DFT results

ZrCu2Ag (Fm-3m, No. 225) was studied in r²SCAN, where its calculated Eg equals 0.00 eV.